{"compound": "sphalerite-type CdSe", "method": "HSE06 hybrid DFT", "calculated E_gap [eV]": 1.53, "observed": "band gap 1.7 eV (zincblende, 300 K)"}